Q: What does r²SCAN give for Sb3GaS4Te2 (Cm)?
A: The mean distance from the Sb site to its 4 nearest neighbours is 2.855 Å.

Task: estimate the r²SCAN result for GaAl3Sb3As (Pm, #6).
Answer: mean distance from the Sb site to its 4 nearest neighbours 2.651 Å

Task: estimate the r²SCAN result for arsenopyrite-type RuSbTe (P21/c).
Answer: mean distance from the Sb site to its 4 nearest neighbours 2.670 Å

Q: What does r²SCAN give for In2Al2N3Sb (C2)?
A: The mean distance from the Sb site to its 4 nearest neighbours is 2.593 Å.

Q: What does r²SCAN give for InAl3N3Sb (Pm)?
A: The mean distance from the Sb site to its 4 nearest neighbours is 2.731 Å.